Calculated properties

* Ni₃PdPtFe₅ (P4mm): DFT-PBEsol mean density of states in a window of roughly ±0.2 eV centred on EF 0.708 states/eV per atom, spin polarization near the Fermi level -50.61 %, largest atomic spin magnetic moment 2.789 μB, MCA energy (positive for easy-axis anisotropy) 0.336 meV atom⁻¹, MAE per unit volume (positive for easy-axis anisotropy) 4.536 MJ/m³, orbital contribution to the magnetic moment of the most magnetic element 0.060 μB
* ZrW2HfC4 (C2/m): DFT (LDA) mean density of states in a window of roughly ±0.2 eV centred on EF 0.295 states/eV per atom